{"compound": "Ga5In2P7", "space_group": "R3m, rhombohedral", "method": "PET-OMat-S (machine-learned potential)", "K_0 [GPa]": 70}
{"compound": "RuSi2", "space_group": "Fm-3m, cubic", "method": "DFT-PBEsol", "lattice parameter a [Å]": 5.638, "D_calc [g/cm³]": 5.827, "nearest-neighbor distance averaged over all atoms [Å]": 2.441, "mean Ru–neighbor distance (8 nearest neighbors) [Å]": 2.441}
{"compound": "1T-hafnium disulphide", "system": "two-dimensional crystal, 2-layer-thick film", "method": "rVV10", "conduction band minimum below the vacuum level [eV]": 5.25}
{"compound": "Al4CuRh", "space_group": "I422, tetragonal", "system": "Au substituting for Rh (Au_Rh), 1-in-4 replacement", "method": "DFT-PBEsol", "lattice parameter a [Å]": 6.046, "unit cell dimension c [Å]": 4.953, "average bond length at the dopant site (10 nearest neighbors) [Å]": 2.624, "relative change in mean atomic volume [%]": 1.400}
{"compound": "Sn3HfS4Se4", "space_group": "Pm, monoclinic", "system": "two-dimensional crystal, layer count 1", "method": "PET-OMat-S+D3(BJ) (machine-learned potential)", "energy of cleavage [J m-2]": 0.33}
{"compound": "AlGa3In2Sb6", "space_group": "P3m1, trigonal", "system": "neutral In vacancy (V_In) (site 2 of 2), pure-element reservoirs, 36-atom supercell", "method": "DFT-PBE", "E_form [eV]": 1.75}
{"compound": "Al2AsSb", "space_group": "Cm", "method": "DFT-PBE", "remark": "doubtful", "average high-frequency dielectric constant": 11.21}
{"compound": "ordered Bi4Te2.5Se0.5", "space_group": "P2/m, monoclinic", "method": "PET-OMAD-S+D3(BJ) (machine-learned potential)", "remark": "doubtful", "mixing enthalpy with respect to R-3m Bi4Te3 and R-3m Bi4Se3 [meV/atom]": -2.262}
{"compound": "ordered InP0.5Sb0.5", "space_group": "P-4m2, tetragonal", "method": "DFT (LDA)", "lattice parameter a [Å]": 4.353, "unit cell dimension c [Å]": 12.26}
{"compound": "ordered In0.2Ga0.4Al0.4N", "space_group": "Cm, monoclinic", "system": "neutral In-on-Al antisite defect (In_Al) (site 2 of 2), 30-atom supercell", "method": "mBJ", "calculated widest band gap in the vicinity of the Fermi level [eV]": 1.865, "calculated electronic gap between occupied and empty levels [eV]": 1.865}
{"compound": "ZnK4PAs", "space_group": "R3m, rhombohedral", "system": "(11-20) surface plane, 8.5 Å thick", "method": "DFT-PBEsol", "E_vac − E_VBM [eV]": 2.87}
{"compound": "RbCu4S3", "space_group": "P4/mmm", "system": "neutral Cu vacancy, 32-atom cell, from the pure elements", "method": "DFT (LDA)", "remark": "doubtful: it includes the strain energy of another functional's geometry", "E_form [eV]": 0.63}